Simulation summary

Task: estimate the rev-vdW-DF2 result for the surface reaction SiFCH3(a) → CH3(a) + SiF(a) over Si-terminated IrSi(011) (axes b < a < c) (remark: this method missed its lab check).
Answer: transition-state energy relative to the adsorbed reactant 0.90 eV

Task: estimate the RPBE//rev-vdW-DF2 result for CH2NH* → CH2* + NH* on the Ni/Si-terminated NiSi(010) surface (b < a < c).
Answer: transition-state energy relative to the adsorbed reactant 1.72 eV and energy of the activated complex relative to the reactant in the gas phase 0.01 eV

Q: What does r²SCAN+rVV10//rev-vdW-DF2 give for the SiF_ads → F_ads + Si_ads step on the Si-terminated NbSi2(10-12) surface (remark: the same calculation in rev-vdW-DF2 missed its lab check; the surface itself rearranges)?
A: The transition-state energy relative to the adsorbed reactant is 1.30 eV.

Task: estimate the rev-vdW-DF2 result for OSiO* → SiO* + O* on Mo(321) (remark: this method missed its lab check).
Answer: transition-state energy relative to the adsorbed reactant 0.29 eV

Task: estimate the rev-vdW-DF2 result for the reaction SiCl2I* → SiCl2* + I* on Si-terminated MnP-type RhSi(011) (axes b < a < c) (remark: this method missed its lab check).
Answer: transition-state energy relative to the adsorbed reactant 0.01 eV

Q: What does r²SCAN+rVV10//rev-vdW-DF2 give for WOF2* → WF2* + O* on W(110) (remark: the same calculation in rev-vdW-DF2 missed its lab check; the barrier may be too low, as DFT didn't follow the whole path)?
A: The transition-state energy relative to the adsorbed reactant is 0.27 eV and the energy of the activated complex relative to the reactant in the gas phase is -4.80 eV.

Task: estimate the r²SCAN+rVV10//rev-vdW-DF2 result for CH3CH2CH* → CH3CH2C* + H* on Ru(0001) (remark: the same calculation in rev-vdW-DF2 missed its lab check).
Answer: transition-state energy relative to the adsorbed reactant 0.01 eV

Q: What does RPBE//rev-vdW-DF2 give for CH3NCH2_ad → CH2NCH2_ad + H_ad on PtSi (011) (Si-terminated, axes b < a < c) (remark: the barrier may be too low, as DFT didn't follow the whole path)?
A: The transition-state energy relative to the adsorbed reactant is 1.41 eV and the energy of the activated complex relative to the reactant in the gas phase is 0.09 eV.

Task: estimate the r²SCAN+rVV10//rev-vdW-DF2 result for the SiIOH* ⟶ SiOH* + I* dissociation on the mixed Ru/Si-terminated (110) facet of RuSi (CsCl type) (remark: the same calculation in rev-vdW-DF2 missed its lab check).
Answer: transition-state energy relative to the adsorbed reactant 0.07 eV

Task: estimate the optB88-vdW//rev-vdW-DF2 result for the reaction SiH2N(C(CH3)(NCH3))(CH3)* → Me-amd* + SiH2* on Sc/Si-terminated ScSi(010) (axes c < a < b) (Me-amd: N,N'-dimethylacetamidinate) (remark: the same calculation in rev-vdW-DF2 missed its lab check; the program warned about an electronic state).
Answer: transition-state energy relative to the adsorbed reactant 0.05 eV

Task: estimate the r²SCAN+rVV10//rev-vdW-DF2 result for the reaction CCHCO* → CHC* + CO* on Co(0001) (remark: the same calculation in rev-vdW-DF2 missed its lab check).
Answer: transition-state energy relative to the adsorbed reactant 0.47 eV

Task: estimate the RPBE//rev-vdW-DF2 result for the ALD surface step Al(N(CH3)2)Cl2* → AlCl2* + N(CH3)2* on the Al/Sc-terminated Al3Sc(111) slab.
Answer: transition-state energy relative to the adsorbed reactant 0.94 eV and energy of the activated complex relative to the reactant in the gas phase 0.12 eV

Q: What does RPBE//rev-vdW-DF2 give for CH3CHCHC* → CH3CCHC* + H* on Rh(111)?
A: The transition-state energy relative to the adsorbed reactant is 0.69 eV.

Q: What does optB88-vdW//rev-vdW-DF2 give for the reaction Rh(acac)* → Rh* + acac* on Al/Rh-terminated RhAl(110) (acac: acetylacetonate) (remark: the same calculation in rev-vdW-DF2 missed its lab check; an earlier saddle may be higher)?
A: The transition-state energy relative to the adsorbed reactant is 1.03 eV.

Q: What does r²SCAN+rVV10//rev-vdW-DF2 give for CCHCHCHC* → CCHCHCC* + H* on Ir(211) (remark: the same calculation in rev-vdW-DF2 missed its lab check)?
A: The transition-state energy relative to the adsorbed reactant is 0.75 eV.

Q: What does rev-vdW-DF2 give for the surface reaction Ir(CH2CHCH2)(CO)3_ads → Ir(CH2CHCH)(CO)3_ads + H_ads on IrAl(110), Al/Ir termination (remark: this method missed its lab check)?
A: The transition-state energy relative to the adsorbed reactant is 0.87 eV and the energy of the activated complex relative to the reactant in the gas phase is -2.74 eV.